According to RPBE ΔSCF on r2SCAN+rVV10 geometries, a C atom (bonded to 2 H and C, and to 2 Ru of the surface) of intact adsorbed C2H4 on bare RuAl(110) (coverage 1.00 per nm²) (remark: its lab check passed, but had no case like this) has a core-level C 1s binding energy (from the Fermi level, calibrated to one measured line) of 284.49 eV.
According to LAK on r2SCAN geometries, a Ga atom (bonded to 4 O; 3.71 Å from the defect) at interstitial H (charge +1; as a hydroxyl; nearest metals Zn at 2.6 Å, In at 2.7 Å, In at 2.8 Å, Ga at 3.2 Å and Ga at 3.2 Å) in amorphous InGaZnO4 of low density (5.53 g/cm³) (remark: such values missed their lab check; a learned potential made the glass; includes a lasting rearrangement of the glass) has a quadrupole coupling C_Q of ⁷¹Ga of 14.7 MHz.
At the optB88-vdW on rev-vdW-DF2 geometries level, an ordered monolayer of the phosphonic acid C11H26NO3P (R-PO(OH)2 → RPO3H* + ½ H2, R = 11-aminoundecyl) on bare Cu(111) (4.55 molecules per nm², 1 per cell) (remark: not checked against measurements) shows a reaction energy per molecule (from the uncoated surface and the gas, negative if favourable) of -2.80 eV.
At the r2SCAN-D4//ωB97X-D3(BJ) level, the gas-phase DEA channel TaO(OH)$_{3}$ + e⁻ → TaO(OH)$_{2}$⁻ + OH (remark: not checked against measurements) shows a thermochemical threshold energy at 0 K of 4.47 eV.
At the r2SCAN-D4/SMD//B3LYP-D4 level, the aqueous cleavage of the Si-O bond of Si(OPO(OH)2)(OSiH3)2-OSiH3 (a cluster model of SiO2) by OH⁻ (3 added explicit waters, c(etchant) = 1 mol/L, along the associative path) (remark: this method missed its lab check) shows a Gibbs energy of the reactant complex relative to the separated reactants (25 °C) of -84.4 kJ/mol, a Gibbs energy of the first transition state relative to the separated reactants (Si-O forms and H transfer, 25 °C) of -55.0 kJ/mol, a Gibbs energy of the intermediate relative to the separated reactants (adduct, 25 °C) of -60.9 kJ/mol, a Gibbs energy of the second transition state relative to the separated reactants (Si-O breaks and H transfer, 25 °C) of -45.6 kJ/mol and a Gibbs energy of the product complex relative to the separated reactants (25 °C) of -87.0 kJ/mol.
According to PBE0-D3(BJ)//ωB97X-D3(BJ), the gas-phase ion-pair formation e⁻ + SnMe(OH)2 → Sn(OH)2⁻ + CH3⁺ + e⁻ (remark: not checked against measurements) has a thermochemical threshold energy at 0 K of 10.25 eV.
At the r2SCAN level, the carbon interstitial ($\mathrm{C_{i}}$) in WSi$_{2}$ in I4/mmm, No. 139 (remark: not checked against measurements) shows a formation energy relative to that of C's most stable site (extreme W-rich limit, where a native defect costs no energy) of 2.56 eV, a formation energy relative to that of C's most stable site (extreme Si-rich limit, where a native defect costs no energy) of 1.81 eV and a formation energy relative to that of C's most stable site (chemical potentials midway between their two extremes) of 1.18 eV.
At the transition-state theory on r2SCAN+rVV10 level, the reaction MoOCl4 → MoOCl3* + Cl* at a full inhibitor layer of (dimethylamino)trimethylsilane (bound by SiMe3(NMe2) → SiC5H14N* + ½ H2; 2.0 per nm²) on clean Mo(110) surface (cell footprint 1.54 nm², gas pressure set to 10 Pa) (remark: not checked against measurements; an upper limit; the inhibitors move aside, over an unknown barrier; with estimated vibrations) shows a log10 of the reaction probability per collision (400 °C) of 0.0.
According to r2SCAN, an extra Cu atom in amorphous Si4O5N2 (charge +1, mean over cells) (remark: a learned potential made the glass) has a Bader charge of Cu (at the transition state of migration) of 0.74 e, a net spin moment (at the transition state of migration) of 0 μB, a distance from Cu to its nearest atom (at the transition state of migration) of 2.01 Å and a strain energy of the glass (at the transition state of migration) of 0.56 eV.
According to r2SCAN ΔSCF on r2SCAN+rVV10 geometries, a Co atom (bonded to 7 C, and to Hf of the surface) of intact adsorbed CoCp(CO)2 on hydroxylated monoclinic HfO2(-111), with 2.3 terminal OH and 2.3 bridging OH per nm² (coverage 0.76 per nm²) (remark: its lab check passed, but had no case like this; its calibration, in a metal, may not carry over; a bond of the surface opens; less sure for a transition metal in a compound) has a core-level Co 2p3/2 binding energy (from the vacuum level of the adsorbate-free surface, calibrated to one measured line) of 785.14 eV.
At the PBE0-D3(BJ)/SMD//B3LYP-D4 with no outer waters level, the aqueous conversion of [Hf(C6H5O7)(OH)2(H2O)2]⁻ (capped octahedral, singlet, ligand bound by 1 alcohol O and 2 carboxyl O, protonated at carboxyl O) to [Hf(C6H5O7)(OH)2(H2O)]⁻ (octahedral, singlet, ligand bound by 1 alcohol OH and 2 carboxyl O, protonated at coordinated alcohol O) (balanced by liquid water; ligand, in any protonation state: citrate) (remark: not checked against measurements) shows a standard Gibbs energy change at 25 °C of -8.1 kJ/mol.
According to RPBE on r2SCAN+rVV10 geometries, Bi adatom on free-standing DV-graphene with 4 rim C atoms exchanged for O (remark: the same calculation in r2SCAN+rVV10 missed its lab check) has a binding energy (at its deepest site, against the free atom, positive if bound) of -0.11 eV, an energy relative to the free atom (at the transition state for passing through) of 2.71 eV, an energy relative to an adatom on the pristine sheet (at its deepest site) of 0.00 eV and an energy relative to an adatom on the pristine sheet (at the transition state for passing through) of 2.59 eV.
According to PBEsol, kingstonite (Rh$_{3}$S$_{4}$) (crystal structure from r2SCAN, cell edges c, a, b in order of increasing length) has a mean Fermi velocity of 2.50 ×10⁵ m/s.
According to ωB97M-V//ωB97X-D3(BJ), the gas-phase dissociative electron attachment e⁻ + CHF2CF2 → C2F4 + H⁻ (parent molecule: 1,1,2,2-tetrafluoroethyl radical) (remark: not checked against measurements) has a thermochemical threshold energy at 0 K of 1.31 eV.
According to rev-vdW-DF2//r2SCAN+rVV10, the etch step (*Si)SiF3 + HCl(g) → *SiH + SiClF3(g) (HCl breaking the last Si-Si back bond; once the site has reacted with 2 F2) on slab of Si(111) whose top-layer atoms are each capped with one F (simulation cell of 1.15 nm²) (remark: r2SCAN+rVV10 missed its lab check on barriers; a lower path may exist; an adsorbed atom starts beneath the surface; other bonds change too) has an activation barrier (from the adsorbed state) of 1.46 eV, a transition-state energy (relative to the separated reactants) of 1.36 eV and an overall barrier (largest rise from any state to a later one, desorption included) of 1.46 eV.
At the HSE06//r2SCAN+rVV10 level, AlN(10-10), with one F on each top Al and one H on each top N, after replacing 1.1 N per nm² by 3 F each (0.93 nm² cell) (remark: a rebuilt layer, which a real surface needn't reach) shows a shift of the vacuum level from the unmodified surface (against the potential deep in the slab) of 0.36 eV.
At the transition-state theory on ωB97M(2)//PBE0-D3(BJ) level, the gas-phase reaction IrCp(C2H4)2 + NH3 → Ir(NH2)(C2H4)2 + CpH (remark: not checked against measurements; the saddle lies below the separated products; the barrier from the reactants' complex may be much higher) shows a log10 of the rate per molecule in s⁻¹ under 100 Pa of the co-reactant (200 °C) of -18.4, a log10 of the rate per molecule in s⁻¹ under 100 Pa of the co-reactant (300 °C) of -13.7 and a log10 of the rate per molecule in s⁻¹ under 100 Pa of the co-reactant (400 °C) of -11.4.
At the r2SCAN level, SiGe (F-43m) with Sb replacing 1.56% of the Ge atoms (3.7×10²⁰ cm⁻³) (non-SOC calculation, ordered alloy host at its undoped r2SCAN lattice constants, periodic neutral impurity array) (remark: not checked against measurements) shows a number of free electrons per dopant of 1.
At the ωB97M-V//ωB97X-D3(BJ) level, the SH⁻ + As DEA channel of gaseous As(SH) (remark: not checked against measurements) shows a thermochemical threshold energy at 0 K of 0.24 eV.
According to transition-state theory with Eckart tunneling on PW6B95-D3(BJ)//ωB97X-D3(BJ), the gas-phase reaction MoCl5 + Si(OOH)(OSiH3)3 → Mo(OOSi(OSiH3)3)Cl4 + HCl (second reactant: a molecular model of a hydroperoxide; surface modeled: silica) (remark: not checked against measurements; another of the model's groups binds in the highest saddle, which may lie too low) has a log10 of the rate constant in cm³ molecule⁻¹ s⁻¹ (100 °C, high-pressure limit) of -18.1, a log10 of the rate constant in cm³ molecule⁻¹ s⁻¹ (200 °C, high-pressure limit) of -17.9, a log10 of the rate constant in cm³ molecule⁻¹ s⁻¹ (300 °C, high-pressure limit) of -17.8 and a log10 of the rate constant in cm³ molecule⁻¹ s⁻¹ (400 °C, high-pressure limit) of -17.7.
According to HSE06-D3//r2SCAN+rVV10, CO bound to hydroxylated bixbyite-phase In$_{2}$O$_{3}$(111), areal density of bridging OH 3.4/nm² (coverage 0.56 per nm², reacted: CHO2 (with OH from the surface, on In)) (remark: not checked against measurements; other products may be lower) has a reactive adsorption energy from the gas (negative if exothermic) of -0.64 eV.
According to r2SCAN+rVV10, SiHMe3 adsorbed on hydroxylated hexagonal La2O3(0001), with 10.0 OH per nm² (0.83 intact molecules per nm²) (remark: one of several forms of this termination; the surface is metastable, as it has a lower form) has a net Bader charge on the adsorbate of -0.02 e and a vacuum level shift on adsorption of -0.10 eV.
At the RPBE on r2SCAN+rVV10 geometries level, the TiN/o-Hf$_{0.5}$Zr$_{0.5}$O$_{2}$/TiN stack in short circuit ((001)-oriented Pca2_1 film, Ti-terminated (111) electrodes) (8 cation layers thick, ordered alloy, rock-salt TiN strained to match the film, abrupt interfaces, single domain, polarization referenced to cubic fluorite, 1/2 extra N per outermost cation at the top interface, polarization pointing toward that interface) (remark: not checked against measurements; a band edge is near the Fermi level in r2SCAN+rVV10, so carriers may spill into the film) shows an out-of-plane electric field in the film (negative if it opposes the polarization) of -2.6 MV/cm.
According to DD-RSH-CAM, chlorine substituting for oxygen ($\mathrm{Cl_{O}}$) in zeta-Nb$_{2}$O$_{5}$ (8f position, CN = 2 (Nb), average neighbour distance 1.94 Å) (remark: a lower state may be missing; this method missed its lab check) has a transition level above valence band (+1/0) of 4.07 eV, a transition level below conduction band (+1/0) of 0.89 eV, a transition level above valence band (0/-1) of 4.62 eV and a transition level below conduction band (0/-1) of 0.34 eV.
According to r2SCAN, an In atom (bonded to 5 O; 2.73 Å from the defect) at interstitial H (charge +1; as a hydroxyl; nearest metals In at 2.6 Å, Zn at 2.6 Å, In at 2.6 Å, In at 2.6 Å and In at 2.7 Å) in amorphous In-Ga-Zn oxide (In:Ga:Zn = 5:1:3) (remark: such values missed their lab check, which had only other elements; a learned potential made the glass) has a quadrupole coupling C_Q of ¹¹⁵In of 202 MHz and a field-gradient asymmetry η of 0.82.
At the LAK on r2SCAN geometries level, an In atom (bonded to 6 O; 3.96 Å from the defect) at an O vacancy holding one H (charge +1; as H on metal; the missing O was bonded to 1 In and 3 Zn; nearest metals Zn at 1.9 Å, In at 1.9 Å, Zn at 2.1 Å, Zn at 2.6 Å and Zn at 3.3 Å) in amorphous In-Zn mixed oxide with a molar In-to-Zn ratio of 1:1 (remark: such values missed their lab check, which had only other elements; a learned potential made the glass) shows a quadrupole coupling C_Q of ¹¹⁵In of -167 MHz.
At the rev-vdW-DF2 level, cyclo[CH(SiH$_{3}$)CHCHCHCH]* → cyclo[CH(SiH$_{2}$)CHCHCHCH]* + H* on Si-terminated tetragonal MoSi$_{2}$(112) (remark: not checked against measurements; the surface itself rearranges) shows a reaction energy (each species adsorbed separately) of -0.79 eV.
At the rev-vdW-DF2//r2SCAN+rVV10 level, the reaction Al* + 3 F* + 2 Al(CH3)3(g) → Al vacancy + 3 AlF(CH3)2(g) at a top Al atom (originally bonded to 3 F and 3 O) on fluorinated (0001)-oriented alpha-phase Al$_{2}$O$_{3}$, fluorine areal density 10.2×10¹⁴ cm⁻² (1.37 nm² cell of a rebuilt version of the surface) (remark: r2SCAN+rVV10 missed its lab check on which materials etch; the starting site has a lower form; the surface has many rebuilt forms, and lower ones may exist) shows an overall reaction energy per atom removed of 3.45 eV.
According to r2SCAN + Boltzmann transport with electron-phonon scattering, Heusler ScPd2In in Fm-3m (remark: this method missed its lab check on Hall coefficients for a constant mean free path; the lattice has imaginary phonons at 295 K in one or more functionals) has an ordinary weak-field Hall coefficient at 295 K (negative if electron-like) of 0.632 ×10⁻¹⁰ m³/C and a phonon-limited Hall mobility at 295 K of 3.6 cm²/(V s).
At the RPBE//rev-vdW-DF2 level, atomic C adsorbed on Al-terminated γ-TiAl(110) (remark: the same calculation in rev-vdW-DF2 missed its lab check) shows a formation energy (against CH4(g) and H2(g)) of 1.64 eV.
At the RPBE ΔSCF on r2SCAN+rVV10 geometries level, a surface Rh atom (bonded to 9 Rh, and to F of the adsorbate; 0.1 Å above the adsorbate-free surface's top heavy atom; one of 3 alike) beside intact adsorbed TiF4 on bare Rh(111) (coverage 1.01 per nm²) (remark: its lab check passed, but had no case like this) shows a core-level Rh 3d5/2 binding energy (from the Fermi level, calibrated to one measured line) of 306.94 eV and a core-level Rh 3d5/2 binding-energy shift (relative to the substrate's own line) of -0.28 eV.
At the r2SCAN level, a Ga atom (bonded to 4 O; 2.74 Å from the defect) at an O vacancy (charge +2; the missing O was bonded to 1 In, 1 Ga and 1 Zn; nearest metals Zn at 2.1 Å, Ga at 2.7 Å, In at 2.9 Å, Zn at 3.4 Å and Ga at 3.5 Å) in amorphous 1:2:1 indium-gallium-zinc oxide (remark: not checked against measurements; a learned potential made the glass; includes a lasting rearrangement of the glass; without the cell's charged background, about 0.2 eV higher per unit of positive charge; with the core hole its sign may differ) shows an initial-state Ga 1s binding-energy shift (relative to its element's mean in the defect-free film) of 0.08 eV and an initial-state Ga 1s binding-energy shift (relative to the same atom without the defect) of 0.51 eV.